CuSiO$_3$ [Pmma], under uniaxial strain of +1.5% in the [010] direction / HSE06+D3(BJ) (remark: not the ground state) / lowest optical phonon at the zone centre (negative if imaginary): 46.25 cm⁻¹
B$_5$P$_3$Sb$_2$ [R3m] / PET-MAD-S 1.6 (machine-learned potential) / lowest optical phonon at the zone centre (negative if imaginary): 79.77 cm⁻¹
TaRu$_2$ [Cmmm] / PET-OMat-S (machine-learned potential) / lowest optical phonon at the zone centre (negative if imaginary): 90.90 cm⁻¹
hexagonal-diamond Ge [P63/mmc], +2.4% biaxial strain in the (11-20) plane, other dimensions held / Tersoff (force field) / lowest optical phonon at the zone centre (negative if imaginary): 110.1 cm⁻¹
LiLaTe2 [R-3m] / r2SCAN+D4 / lowest optical phonon at the zone centre (negative if imaginary): 88.45 cm⁻¹ / mean electronic relative permittivity: 7.256 / long-wavelength refractive index (mean over directions): 2.694 / birefringence (extraordinary less ordinary index): -0.165
Be$_2$CuGaSe$_4$ [I$\bar{4}$2m] / r2SCAN / lowest optical phonon at the zone centre (negative if imaginary): 97.85 cm⁻¹
kesterite Ag$_2$ZnSiS$_4$ / PBEsol / lowest optical phonon at the zone centre (negative if imaginary): 32.30 cm⁻¹ / mean electronic relative permittivity: 6.936 / mean lattice thermal conductivity at 300 K: 0.984 W/(m K) / lattice thermal conductivity across the c axis at 300 K: 1.038 W/(m K) / lattice thermal conductivity along the c axis at 300 K: 0.875 W/(m K) / mean lattice thermal conductivity at 300 K with a single isotope of each element: 0.987 W/(m K)
RbInO$_2$ [R$\bar{3}$m] / PBEsol / lowest optical phonon at the zone centre (negative if imaginary): 78.84 cm⁻¹ / mean electronic relative permittivity: 4.158 / long-wavelength refractive index (mean over directions): 2.039 / birefringence (extraordinary less ordinary index): -0.144
HfSnO$_4$ [I4$_1$/amd] / PET-MAD-S 1.6 (machine-learned potential) / lowest optical phonon at the zone centre (negative if imaginary): 76.17 cm⁻¹
Zr$_2$C [P$\bar{3}$m1] / LDA / lowest optical phonon at the zone centre (negative if imaginary): 179.1 cm⁻¹
SrMgZn$_2$Ge$_2$ [P$\bar{3}$m1] / PBEsol / lowest optical phonon at the zone centre (negative if imaginary): 39.72 cm⁻¹
MgHg$_2$SSe$_2$ [P3m1] / PET-OMat-S (machine-learned potential) / lowest optical phonon at the zone centre (negative if imaginary): -71.63 cm⁻¹